DFT (r2SCAN) run on F-43m SiGe host with gallium incorporated at 3.12% of the germanium lattice positions (7.3×10²⁰ cm⁻³), ordered alloy, periodic array of neutral dopants, at the undoped r2SCAN lattice, no spin-orbit coupling (remark: not checked against measurements) finished: ratio of free-hole concentration to dopant concentration = 1
DFT (r2SCAN) run on F-43m SiGe host with boron incorporated at 3.12% of the silicon lattice positions (7.3×10²⁰ cm⁻³), ordered alloy, periodic array of neutral dopants, at the undoped r2SCAN lattice, no spin-orbit coupling (remark: not checked against measurements) finished: ratio of free-hole concentration to dopant concentration = 1
HSE06 on r2SCAN geometries run on F-43m InAs host with silicon incorporated at 3.7% of the arsenic lattice positions (6.6×10²⁰ cm⁻³), periodic array of neutral dopants, at the undoped r2SCAN+rVV10 lattice, no spin-orbit coupling (remark: not checked against measurements) finished: ratio of free-hole concentration to dopant concentration = 1, calculated intrinsic band gap of the host material = 0.394 eV
HSE06 on r2SCAN geometries run on Ga-doped Si3Ge (P-4m2, 6.25% of Ge sites substituted, 7.5×10²⁰ cm⁻³), ordered alloy, periodic array of neutral dopants, at the undoped r2SCAN lattice, no spin-orbit coupling (remark: not checked against measurements) finished: ratio of free-hole concentration to dopant concentration = 1, calculated intrinsic band gap of the host material = 0.907 eV
DFT (r2SCAN) run on Si3Ge (P-4m2) with B on 12.5% of the Ge sites (1.5×10²¹ cm⁻³), ordered alloy, periodic array of neutral dopants, at the undoped r2SCAN lattice, no spin-orbit coupling (remark: not checked against measurements) finished: ratio of free-hole concentration to dopant concentration = 1
TASK on r2SCAN geometries run on F-43m InAs host with beryllium incorporated at 3.7% of the indium lattice positions (6.6×10²⁰ cm⁻³), periodic array of neutral dopants, at the undoped r2SCAN+rVV10 lattice, no spin-orbit coupling (remark: not checked against measurements) finished: ratio of free-hole concentration to dopant concentration = 1
HSE06 on r2SCAN geometries run on bulk InP (F-43m) in which C substitutes for 6.25% of the P (N_C = 1.2×10²¹ cm⁻³), periodic array of neutral dopants, at the undoped r2SCAN+rVV10 lattice, no spin-orbit coupling (remark: not checked against measurements) finished: ratio of free-hole concentration to dopant concentration = 1, calculated intrinsic band gap of the host material = 1.393 eV
HSE06 on r2SCAN geometries run on F-43m GaAs host with carbon incorporated at 3.7% of the arsenic lattice positions (8.1×10²⁰ cm⁻³), periodic array of neutral dopants, at the undoped r2SCAN lattice, no spin-orbit coupling (remark: not checked against measurements) finished: ratio of free-hole concentration to dopant concentration = 1, calculated intrinsic band gap of the host material = 1.318 eV
TASK on r2SCAN geometries run on SiGe (F-43m) with In on 0.926% of the Si sites (2.2×10²⁰ cm⁻³), ordered alloy, periodic array of neutral dopants, at the undoped r2SCAN lattice, no spin-orbit coupling (remark: not checked against measurements) finished: ratio of free-hole concentration to dopant concentration = 1
DFT (r2SCAN) run on bulk GaAs (F-43m) in which C substitutes for 6.25% of the As (N_C = 1.4×10²¹ cm⁻³), periodic array of neutral dopants, at the undoped r2SCAN lattice, no spin-orbit coupling (remark: not checked against measurements) finished: ratio of free-hole concentration to dopant concentration = 1
TASK on r2SCAN geometries run on F-43m InP host with cadmium incorporated at 3.7% of the indium lattice positions (7.3×10²⁰ cm⁻³), periodic array of neutral dopants, at the undoped r2SCAN+rVV10 lattice, no spin-orbit coupling (remark: not checked against measurements) finished: ratio of free-hole concentration to dopant concentration = 1
HSE06 on r2SCAN geometries run on Si (Fd-3m) with Al on 0.781% of the Si sites (3.9×10²⁰ cm⁻³), periodic array of neutral dopants, at the undoped r2SCAN lattice, no spin-orbit coupling (remark: not checked against measurements) finished: ratio of free-hole concentration to dopant concentration = 1, calculated intrinsic band gap of the host material = 1.143 eV
LAK on r2SCAN+rVV10 geometries run on As-doped 2H-WS2 (P63/mmc, 6.25% of S sites substituted, 2.3×10²¹ cm⁻³), bulk layered crystal, periodic array of neutral dopants, at the undoped r2SCAN+rVV10 lattice, no spin-orbit coupling (remark: not checked against measurements) finished: ratio of free-hole concentration to dopant concentration = 1
LAK on r2SCAN+rVV10 geometries run on hexagonal 2H-WS2 (P63/mmc) with W sites 2% occupied by V (3.7×10²⁰ dopants/cm³), bulk layered crystal, periodic array of neutral dopants, at the undoped r2SCAN+rVV10 lattice, no spin-orbit coupling (remark: not checked against measurements) finished: ratio of free-hole concentration to dopant concentration = 1
LAK on r2SCAN geometries run on GaAs (F-43m) with Cd on 3.12% of the Ga sites (6.9×10²⁰ cm⁻³), periodic array of neutral dopants, at the undoped r2SCAN lattice, no spin-orbit coupling (remark: not checked against measurements) finished: ratio of free-hole concentration to dopant concentration = 1
r2SCAN on r2SCAN+rVV10 geometries run on hexagonal 2H-MoSe2 (P63/mmc) with Mo sites 4.17% occupied by Nb (6.7×10²⁰ dopants/cm³), bulk layered crystal, periodic array of neutral dopants, at the undoped r2SCAN+rVV10 lattice, no spin-orbit coupling (remark: not checked against measurements) finished: ratio of free-hole concentration to dopant concentration = 1
HSE06 on r2SCAN geometries run on F-43m SiGe host with gallium incorporated at 3.12% of the silicon lattice positions (7.3×10²⁰ cm⁻³), ordered alloy, periodic array of neutral dopants, at the undoped r2SCAN lattice, no spin-orbit coupling (remark: not checked against measurements) finished: ratio of free-hole concentration to dopant concentration = 1, calculated intrinsic band gap of the host material = 1.091 eV
TASK on r2SCAN+rVV10 geometries run on hexagonal 2H-WS2 (P63/mmc) with W sites 4.17% occupied by V (7.7×10²⁰ dopants/cm³), bulk layered crystal, periodic array of neutral dopants, at the undoped r2SCAN+rVV10 lattice, no spin-orbit coupling (remark: not checked against measurements) finished: ratio of free-hole concentration to dopant concentration = 1
HSE06 on r2SCAN geometries run on GaAs (F-43m) with Si on 6.25% of the As sites (1.4×10²¹ cm⁻³), periodic array of neutral dopants, at the undoped r2SCAN lattice, no spin-orbit coupling (remark: not checked against measurements) finished: ratio of free-hole concentration to dopant concentration = 1, calculated intrinsic band gap of the host material = 1.300 eV